First-principles data

r2SCAN meta-GGA run on Bi2IrSc5 in Pnma, orthorhombic finished: magnetic moment = 0.11 μB/atom
r2SCAN meta-GGA run on Cu2NiPd8 in C2/m, monoclinic finished: magnetisation = 0.22 T, spin polarisation at Fermi level = -43 %
r2SCAN meta-GGA run on N8O6P6Ra3 in P-3, trigonal finished: electron mass (in the ab plane) = 0.53 m_e, electron mass (along c) = 0.42 m_e
r2SCAN meta-GGA run on BaGa2IrMg in P4/mmm, tetragonal finished: permittivity at 633 nm (ε1) = 12, permittivity at 633 nm (ε2) = 12